Computed values

[HSE06+D3] Au3Ga(NO2)4(NO3)16 (space group P-1): theoretical band gap = 3.51 eV
[HSE06] Pm15BiSe8O48 (space group P1) (remark: 4f levels left out): theoretical band gap = 4.52 eV
[r²SCAN+rVV10] BiSb2Te3 (space group P-3m1): theoretical band gap = 0.00 eV
[HSE06] ErMn2O5 (space group Pbam) (remark: 4f levels left out): theoretical band gap = 3.02 eV
[r2SCAN] Hf6Ni7Al16 (space group Fm-3m): theoretical band gap = 0.00 eV
[r²SCAN+rVV10] Ga2Te3 (space group Cc): theoretical band gap = 0.94 eV [experimental value: Ga2Te3 (defect zincblende, F-43m): band gap = 1.35 eV]
[HSE06] dithallium tritelluride (space group C2/c): theoretical band gap = 1.10 eV [experimental value: band gap = 0.7 eV]
[r2SCAN] MnFeB (space group Ima2): theoretical band gap = 0.00 eV
[HSE06] CdIn4Sb4Se (space group Cm): theoretical band gap = 0.45 eV
[HSE06] RaCd15O16 (space group Im-3m): theoretical band gap = 0.65 eV
[G0W0 with spin-orbit coupling] KBiClF3 (space group Pbca): theoretical band gap = 6.67 eV
[HSE06] lithium zinc orthogermanate (space group Pc): theoretical band gap = 5.09 eV
[HSE06] copper aluminum telluride (space group I-42d): theoretical band gap = 2.20 eV [experimental value: band gap = 2.06 eV (approximate)]
[r2SCAN] LaNiP (space group P63/mmc): theoretical band gap = 0.00 eV
[HSE06] bismuth oxytelluride (space group I4/mmm): theoretical band gap = 0.30 eV
[HSE06] BiTeSe (space group C2/m): theoretical band gap = 0.84 eV
[r2SCAN] Er5GeS4 (space group I4/m) (remark: 4f levels left out): theoretical band gap = 0.00 eV
[r2SCAN] Th3ScN (space group Pm-3m): theoretical band gap = 0.00 eV
[r2SCAN] ScHf2N3 (space group P6_3mc): theoretical band gap = 0.00 eV
[r²SCAN+rVV10] Cu6MnWSe8 (space group P-4m2): theoretical band gap = 0.00 eV
[r2SCAN] K4As2Se5 (space group P21/c): theoretical band gap = 1.56 eV
[DD-RSH-CAM with spin-orbit coupling] wurtz-kesterite CZSiS: theoretical band gap = 3.73 eV [experimental value: Cu2ZnSiS4 (wurtz-stannite, Pmn21): band gap = 2.99 eV (indirect, E perpendicular to c, extrapolated to 0 K)]
[HSE06] NaAgGa2O4 (space group I-4): theoretical band gap = 2.46 eV
[HSE06+D3] SrPd7Se16O40 (space group P-1): theoretical band gap = 3.02 eV
[r2SCAN] B2 strontia: theoretical band gap = 3.31 eV [experimental value: SrO (rock-salt, Fm-3m): band gap = 5.9 eV]
[an optimally tuned hybrid with spin-orbit coupling] ZnMoO4 (space group P2/c): theoretical band gap = 4.00 eV [experimental value: band gap = 3.22 eV (wolframite)]
[HSEsol] Al31Ge16BiTe16 (space group P2): theoretical band gap = 1.00 eV
[HSE06] Tl2CdCl8 (space group C2/m): theoretical band gap = 3.04 eV
[r2SCAN] HfMn6Ge6 (space group P6/mmm): theoretical band gap = 0.00 eV
[QSGW] InTeS (space group P2_1/c): theoretical band gap = 0.86 eV
[HSE06] KAg2NbSe4 (space group Ama2): theoretical band gap = 2.14 eV
[r2SCAN] Ti3CuN (space group Cmcm): theoretical band gap = 0.00 eV